Calculated properties

According to r²SCAN+rVV10, one Ar atom in amorphous-phase MgAl2O4 (at one cell's bottleneck, in a ring of 4 Al, 1 Mg and 5 O atoms, centred 1.36 Å from the nearest atom of the undisturbed glass, closest contact Ar to O 2.37 Å, at the transition state) (remark: a learned potential made the glass; bonds of the glass change; a lower path may be missing) has a QTAIM charge of Ar of -0.08 e, a max. glass-atom displacement of 1.71 Å, a glass strain energy of 2.64 eV and a strain energy not recovered on removing the gas of 1.12 eV.
According to r²SCAN, an ordered substitutional alloy with Ag occupying 1/16 of the W sites in W (space group Im-3m, no. 229) (neutral W15Ag cell of symmetry Pm-3m, in tension along [100], other stresses relaxed) has an elastic strain energy per atom under a tensile strain of 1% of 1.8 meV per atom, an elastic strain energy per atom under a tensile strain of 2.5% of 10.8 meV per atom, an elastic strain energy per atom under a tensile strain of 5% of 40.0 meV per atom, an elastic strain energy per atom under a tensile strain of 7.5% of 82.8 meV per atom, an elastic strain energy per atom under a tensile strain of 10% of 133.9 meV per atom and an elastic strain energy per atom under a tensile strain of 12.5% of 187.7 meV per atom.
According to binary-encounter-Bethe (BEB) theory on G0W0 levels//ωB97X-D3(BJ), gaseous iPr-fmd (name: the neutral radical of the N,N'-diisopropylformamidinato ligand) (remark: this method missed its lab check) has a maximum of the total ionization cross section σ_ion(E) for electron collisions of 23.8 Å².
At the HSE06 on r²SCAN geometries level, an O atom (bonded to 3 In and 1 Zn; 2.66 Å from the defect) at interstitial H (charge +1; as a hydroxyl; nearest metals Zn at 2.3 Å, In at 2.6 Å, In at 2.7 Å, In at 2.7 Å and In at 2.8 Å) in a-In-Zn-O (cation ratio In:Zn = 2:1) (remark: such values missed their lab check; a learned potential made the glass; the structure isn't a minimum in HSE06) shows a C_Q (e²qQ/h) of ¹⁷O of 2.05 MHz.